{"formula": "the reaction Rh(hfac)* + O* → Rh* + CF3C(O)2CHC(CF3)O* on Rh(111)", "case": "hfac: hexafluoroacetylacetonate", "xc": "rev-vdW-DF2", "remark": "the saddle is only one stage's, and another may be higher; DFT didn't follow the whole path", "Rh-O separation at the saddle point for the dissociating bond [Å]": 2.10, "transition-state C–O distance for the bond being formed [Å]": 1.81, "imaginary frequency of the transition state (magnitude, rigid slab) [1/cm]": 298, "net QTAIM charge on the adsorbate in the transition state [e]": -0.89, "ZPE correction to the forward barrier [eV]": -0.02}